Computed values

RPBE//rev-vdW-DF2 predicts that the reaction CH2CHCH2* → CH2CHCH* + H* on Ni-terminated δ-Ni2Si(100) (axes b < a < c) has a forward activation barrier from the adsorbed reactant of 1.10 eV.
RPBE//rev-vdW-DF2 predicts that Ir(CH2CHCH2)(CO)2(a) → Ir(CH2CHCH2)(CO)(a) + CO(a), IrAl(110), Al/Ir termination has a forward activation barrier from the adsorbed reactant of 0.20 eV.
RPBE//rev-vdW-DF2 gives the reaction Mo(N(CH3)2)4(NH)* → Mo(N(CH3)2)3(NH)* + N(CH3)2* on Mo/N-terminated β-Mo2N(001) a forward activation barrier from the adsorbed reactant of 0.17 eV.
optB88-vdW//rev-vdW-DF2 predicts that the reaction Ti(CH3)2* → Ti(CH2)(CH3)* + H* on Si-terminated C49-TiSi2(021) (axes a < c < b) (remark: the same calculation in rev-vdW-DF2 missed its lab check; a bond is so stretched that an adsorbate may be little more than its pieces; the barrier may be far too high, as the path may not begin at the reactant's lowest pose) has a forward activation barrier from the adsorbed reactant of 0.73 eV.
optB88-vdW//rev-vdW-DF2 predicts that the reaction Al(hfac)* → Al* + hfac* on Ru(0001) (hfac: hexafluoroacetylacetonate) (remark: the same calculation in rev-vdW-DF2 missed its lab check) has a forward activation barrier from the adsorbed reactant of 1.45 eV.
rev-vdW-DF2 gives the splitting of surface-bound CH3C(CH3)NC into surface-bound CH3C(CH2)NC and H on the Ni/Si-terminated (111) face of NiSi already carrying 13.0 adsorbed silicon atoms per square nanometer (in-plane cell area 1.16 nm²) (remark: this method missed its lab check on clean surfaces' barriers) a forward activation barrier from the adsorbed reactant of 0.84 eV and a change in transition-state energy from the clean surface, with both energies relative to the gas of 0.06 eV.
rev-vdW-DF2 predicts that splitting of chemisorbed Mo(NO) into a molybdenum adatom and adsorbed NO on Mo(110) (remark: this method missed its lab check; a ligand is bound by another atom than usual) has a forward activation barrier from the adsorbed reactant of 0.55 eV.
r²SCAN+rVV10//rev-vdW-DF2 gives the decomposition of a surface-bound C6 chain to 2 CCC adsorbates on the (211) surface of iridium (chain-C6: a chain of bare carbon atoms) (remark: the same calculation in rev-vdW-DF2 missed its lab check; a much lower path may exist) a forward activation barrier from the adsorbed reactant of 2.13 eV.
r²SCAN+rVV10//rev-vdW-DF2 gives SiBrCl3* → SiBrCl2* + Cl* on the Si-terminated Mo3Si(110) surface (remark: the same calculation in rev-vdW-DF2 missed its lab check; an adsorbed state has a lower form, perhaps behind a barrier; DFT didn't follow the whole path) a forward activation barrier from the adsorbed reactant of 0.28 eV.
r²SCAN+rVV10//rev-vdW-DF2 gives WOI(a) → WO(a) + I(a) on the Si-terminated (112) face of the tetragonal polymorph of WSi2 (remark: the same calculation in rev-vdW-DF2 missed its lab check; the surface itself rearranges) a forward activation barrier from the adsorbed reactant of 0.65 eV.
rev-vdW-DF2 predicts that CH2OH(a) → CH2(a) + OH(a), HfN(100), Hf/N termination (remark: this method missed its lab check; the program warned about an electronic state) has a forward activation barrier from the adsorbed reactant of 0.49 eV.
RPBE//rev-vdW-DF2 predicts that Ta(CH3CH(CH2)CH3)Cl4* dissociation to TaCl4* and CH3CH(CH2)CH3* on Al-terminated Al3Ta(110) has a forward activation barrier from the adsorbed reactant of 0.70 eV.
optB88-vdW//rev-vdW-DF2 predicts that the CHCHCHCHC* → CHCHCH* + CHC* step on the Si-terminated PtSi(011) surface, indexed with b < a < c (remark: the same calculation in rev-vdW-DF2 missed its lab check; the surface itself rearranges) has a forward activation barrier from the adsorbed reactant of 1.64 eV.
optB88-vdW//rev-vdW-DF2 predicts that the reaction Ni(iPr-dad)2* → Ni(CH3CH(CH3)NCHCNCH(CH3)CH3)(iPr-dad)* + H* on Si-terminated NiSi2(111) (iPr-dad: 1,4-diisopropyl-1,4-diazabutadiene) (remark: the same calculation in rev-vdW-DF2 missed its lab check) has a forward activation barrier from the adsorbed reactant of 1.31 eV and an E_a,app (from the gas-phase reactant) of -0.18 eV.
RPBE//rev-vdW-DF2 gives the conversion of Ta(NH)I* to Ta(HI)N* on N-terminated ε-TaN(10-11) (remark: only an estimate, as no saddle converged) a forward activation barrier from the adsorbed reactant of 2.64 eV.
r²SCAN+rVV10//rev-vdW-DF2 predicts that H abstraction from adsorbed cyclo[CCH2CHCHCHCHCH2CH] giving adsorbed cyclo[CCH2CHCHCHCHCHCH] and adsorbed H on Al-terminated θ-CuAl2(001) (remark: the same calculation in rev-vdW-DF2 missed its lab check) has a forward activation barrier from the adsorbed reactant of 1.17 eV.
optB88-vdW//rev-vdW-DF2 predicts that the reaction SiCl3N(C(CH3)(NCH3))(CH3)* → Me-amd* + SiCl3* on Co/Si-terminated CoSi(100) (Me-amd: N,N'-dimethylacetamidinate) (remark: the same calculation in rev-vdW-DF2 missed its lab check; a lower, chelated state may have been missed; DFT didn't follow the whole path) has a forward activation barrier from the adsorbed reactant of 0.26 eV.
RPBE//rev-vdW-DF2 gives dissociation of adsorbed CH3NCH2 into adsorbed CH3NCH and an adsorbed H atom on Al-terminated γ-TiAl(110) a forward activation barrier from the adsorbed reactant of 0.42 eV and an E_a,app (from the gas-phase reactant) of -0.02 eV.
optB88-vdW//rev-vdW-DF2 predicts that acac ligand loss from Al(acac)I* to form AlI* + acac* on the Al/Sc-terminated (111) surface of Al3Sc (acac: acetylacetonate) (remark: the same calculation in rev-vdW-DF2 missed its lab check; DFT didn't follow the whole path) has a forward activation barrier from the adsorbed reactant of 0.97 eV.
RPBE//rev-vdW-DF2 predicts that the reaction PF3* → PF2* + F* on Si-terminated CoSi2(111) has a forward activation barrier from the adsorbed reactant of 1.04 eV and an E_a,app (from the gas-phase reactant) of 0.39 eV.
RPBE//rev-vdW-DF2 gives Al(CH3CH(CH2)CH3)3Cl* → Al(CH3CH(CH2)CH3)3* + Cl* on the Al/Co-terminated CoAl(110) surface (remark: the program warned about an electronic state; the barrier may be too low, as DFT didn't follow the whole path) a forward activation barrier from the adsorbed reactant of 0.01 eV.
optB88-vdW//rev-vdW-DF2 predicts that C2H2(ads) → 2 CH(ads) on Rh(211) (remark: the same calculation in rev-vdW-DF2 missed its lab check; a much lower path may exist) has a forward activation barrier from the adsorbed reactant of 1.21 eV and an E_a,app (from the gas-phase reactant) of -1.77 eV.
r²SCAN+rVV10//rev-vdW-DF2 gives CH2CC* dissociation into CH2C* and C* on the Al-terminated Al3Ti(110) surface (remark: the same calculation in rev-vdW-DF2 missed its lab check; the saddle has no imaginary mode on a rigid slab) a forward activation barrier from the adsorbed reactant of 1.11 eV.
RPBE//rev-vdW-DF2 gives WO(C2H5)Cl3* → WO(C2H4)Cl3* + H* on W(110) a forward activation barrier from the adsorbed reactant of 0.93 eV.